Compound & Case & Method & Remark & Result \\
\hline
elementary step WOCl4* → WOCl3* + Cl* on tetragonal WSi2(112) (Si termination) with CH3 pre-adsorbed at 4.8 per nm² & lateral cell area: 1.24 nm² & RPBE//rev-vdW-DF2 & the surface itself rearranges; the layer rearranges into a higher form than its reference, and a lower one may exist; DFT didn't follow the whole path & apparent activation barrier, referenced to the gas-phase reactant 2.80 eV \\
the reaction CH3OH* → CH3O* + H* on Rh(211) precovered with 1.7 hfac per nm² & 1.78 nm² cell, hfac: hexafluoroacetylacetonate & optB88-vdW//rev-vdW-DF2 & the same calculation in rev-vdW-DF2 missed its lab check on clean surfaces' barriers; the layer has a lower arrangement that the search missed; the search may have missed a lower arrangement of the layer; any barrier to entering the layer is left out & apparent activation barrier, referenced to the gas-phase reactant -0.22 eV \\
reaction Ru(PhEt)(chd)* → Ru(cyclo[C(CH2CH2)CHCHCHCHCH])(chd)* + H* on Ru(10-15) precovered with 5.9 NH per nm² & 1.69 nm² cell, PhEt: ethylbenzene, chd: 1,3-cyclohexadiene & RPBE//rev-vdW-DF2 & the layer rearranges into a higher form than its reference, and a lower one may exist; the search may have missed a lower arrangement of the layer & apparent activation barrier, referenced to the gas-phase reactant 1.84 eV; ΔΔE_TS (covered − clean, each vs. gas phase) 3.64 eV \\
reaction SiH3Cl* → SiH2Cl* + H* on Si-terminated CoSi2(111) precovered with 2.7 Me-amd per nm² & 1.49 nm² cell, Me-amd: N,N'-dimethylacetamidinate & RPBE//rev-vdW-DF2 & the layer has a lower arrangement that the search missed; any barrier to entering the layer is left out; DFT didn't follow the whole path & apparent activation barrier, referenced to the gas-phase reactant 0.64 eV \\
surface reaction (CH3)3CNH2* → CH3C(CH2)(CH3)NH2* + H* on the (110) face of molybdenum with 1.1 preadsorbed C6H5CH3 per nm² & lateral cell area: 1.75 nm² & r2SCAN+rVV10//rev-vdW-DF2 & the same calculation in rev-vdW-DF2 missed its lab check on clean surfaces' barriers; any barrier to entering the layer is left out & apparent activation barrier, referenced to the gas-phase reactant -0.61 eV \\
SiHCl3* dissociation to SiHCl2* + Cl* on the Co/Si termination of CoSi(100), Cl-precovered at 8.5 nm⁻² & lateral cell area: 1.17 nm² & RPBE//rev-vdW-DF2 & the saddle has no imaginary mode on a rigid slab; the layer rearranges into a higher form than its reference, and a lower one may exist; any barrier to entering the layer is left out & apparent activation barrier, referenced to the gas-phase reactant 4.58 eV \\
the reaction Si3H8* → SiH3SiHSiH3* + H* on Si-terminated Mo3Si(110) precovered with 3.0 CO per nm² & 1.35 nm² cell & r2SCAN+rVV10//rev-vdW-DF2 & the same calculation in rev-vdW-DF2 missed its lab check on clean surfaces' barriers & apparent activation barrier, referenced to the gas-phase reactant -1.83 eV; ΔΔE_TS (covered − clean, each vs. gas phase) 0.04 eV \\
reaction AlH3(N(CH3)3)* → AlH2(N(CH3)3)* + H* on Al-terminated Al3Ta(110) precovered with 7.2 CH3 per nm² & lateral cell area: 1.4 nm² & optB88-vdW//rev-vdW-DF2 & the same calculation in rev-vdW-DF2 missed its lab check on clean surfaces' barriers; the layer has a lower arrangement that the search missed; any barrier to entering the layer is left out; only an estimate, as no saddle converged & apparent activation barrier, referenced to the gas-phase reactant -1.01 eV \\
Ni(iPr-amd)2* → Ni(CH3CH(CH2)NC(CH3)NCH(CH3)CH3)(iPr-amd)* + H* on Al/Ni-terminated NiAl(110) at a CH3 precoverage of 2.4 nm⁻² & 1.64 nm² cell, iPr-amd: N,N'-diisopropylacetamidinate & r2SCAN+rVV10//rev-vdW-DF2 & the same calculation in rev-vdW-DF2 missed its lab check on clean surfaces' barriers; any barrier to entering the layer is left out; DFT didn't follow the whole path & apparent activation barrier, referenced to the gas-phase reactant -1.48 eV \\
the reaction SiH3N(CH3)2* → SiH2N(CH3)2* + H* on Si-terminated C54-TiSi2(111) precovered with 5.9 I per nm² & 1.36 nm² cell & optB88-vdW//rev-vdW-DF2 & the same calculation in rev-vdW-DF2 missed its lab check on clean surfaces' barriers; the layer has a lower arrangement that the search missed; the saddle has no imaginary mode on a rigid slab; the surface itself rearranges; any barrier to entering the layer is left out & apparent activation barrier, referenced to the gas-phase reactant 0.43 eV \\
adsorbed SiH3N(CH3)2 splitting into adsorbed N(CH3)2 and adsorbed SiH3 on the Si-terminated (111) facet of NiSi2, precovered with 5.2 CH2CHCH2 nm⁻² & lateral cell area: 1.15 nm² & rev-vdW-DF2 & this method missed its lab check on clean surfaces' barriers; the layer has a lower arrangement that the search missed; the barrier may be too high, as the path starts above the reactants' lowest state; the surface itself rearranges; the search may have missed a lower arrangement of the layer; the path may rise further; only an estimate, as no saddle converged & apparent activation barrier, referenced to the gas-phase reactant 1.98 eV \\
the reaction CH3CH2CH3* → CH3CHCH3* + H* on W(110) & - & RPBE//rev-vdW-DF2 & - & apparent activation barrier, referenced to the gas-phase reactant 1.10 eV \\
the reaction Al(CH3CH(CH2)CH3)3* → Al(CH3CH(CH2)CH3)2* + CH3CH(CH2)CH3* on Al/Sc-terminated Al3Sc(111) precovered with 6.9 Cl per nm² & 2.03 nm² cell & rev-vdW-DF2 & this method missed its lab check on clean surfaces' barriers; the layer rearranges into a higher form than its reference, and a lower one may exist; any barrier to entering the layer is left out & apparent activation barrier, referenced to the gas-phase reactant -0.07 eV \\
H2O2* → 2 OH* on CH2CHCH2-precovered Ir(111) (2.9 CH2CHCH2/nm²) & lateral cell area: 1.03 nm² & r2SCAN+rVV10//rev-vdW-DF2 & the same calculation in rev-vdW-DF2 missed its lab check on clean surfaces' barriers; any barrier to entering the layer is left out & apparent activation barrier, referenced to the gas-phase reactant -0.65 eV \\
decomposition of SiH3Cl* to SiH2Cl* + H* over silicon-terminated NbSi2(10-12) with preadsorbed fluorine (16.3 atoms/nm²) & lateral cell area: 1.53 nm² & r2SCAN+rVV10//rev-vdW-DF2 & the same calculation in rev-vdW-DF2 missed its lab check on clean surfaces' barriers; the layer has a lower arrangement that the search missed; the surface itself rearranges; the layer rearranges into a lower form than its reference; may include a further rebuilding of the surface; only an estimate, as no saddle converged & apparent activation barrier, referenced to the gas-phase reactant 0.89 eV; ΔΔE_TS (covered − clean, each vs. gas phase) 1.90 eV \\
dissociation of adsorbed SiHBr3 into adsorbed SiBr3 and adsorbed H on the Si-terminated (021) surface of ZrSi2 (c < a < b setting) & - & RPBE//rev-vdW-DF2 & - & apparent activation barrier, referenced to the gas-phase reactant 0.51 eV \\